Simulation summary

[DFT (r2SCAN)] orthorhombic Yb3Co (Pnma, #62), (100)-oriented surface, 14.3 Å thick layer: calculated energy gap = 0.00 eV
[hybrid DFT (HSE06)] rhombohedral V2CGe (R3m, #160): calculated energy gap = 0.00 eV; vs experiment: V2CGe (MAX phase, P63/mmc): band gap = 0 eV (a metal, no gap)
[HISS] monoclinic HfTiS4 (C2/m, #12), free-standing 2D crystal, 3L: calculated energy gap = 1.57 eV
[DFT (r2SCAN)] tetragonal Ti4Ru5Si (P4/mmm, #123), (101)-oriented surface, 11.9 Å thick layer: calculated energy gap = 0.00 eV
[DFT (LDA)] MgPd6Ga8, (10-11) slab, film thickness ~12 Å, plane indexed on the ordered lattice: calculated energy gap = 0.00 eV
[hybrid DFT (HSE06)] Fe2Pt3 (Fdd2), (100) surface, 4.6 Å film: calculated energy gap = 0.00 eV
[hybrid DFT (HSE06)] orthorhombic Li4Sr2AsPH2 (Amm2, #38): calculated energy gap = 2.01 eV
[rSCAN] Cs2RbScF6 (Fm-3m): calculated energy gap = 7.38 eV
[vdW-DF] orthorhombic CrSCl (chromium sulfide chloride) (Pmmn, #59), free-standing 2D crystal, thickness 1 layer: calculated energy gap = 0.47 eV
[DFT (r2SCAN)] Mg2AuAg, (110) slab, thickness ≈ 9 Å, Cu substituted for the outermost Ag: calculated energy gap = 0.00 eV
[r2SCAN+rVV10] orthorhombic Sc2AlP3 (C222, #21): calculated energy gap = 1.77 eV
[HSEsol] orthorhombic GeSiO4 (Cmmm, #65), (010)-oriented surface, 12.3 Å thick layer: calculated energy gap = 4.39 eV
[DFT (LDA)] tetragonal Sc2Ti2Ge2N (I4/mmm, #139), (100)-oriented surface, 6.0 Å thick layer: calculated energy gap = 0.00 eV
[TASK] monoclinic BaSn2Te3 (C2/m, #12): calculated energy gap = 1.43 eV
[DFT-PBEsol] orthorhombic TbIr2B2 (Fddd, #70), (010)-oriented surface, 9.2 Å thick layer: calculated energy gap = 0.00 eV
[hybrid DFT (HSE06)] orthorhombic V3C (Cmcm, #63), (110)-oriented surface, 8.4 Å thick layer: calculated energy gap = 0.00 eV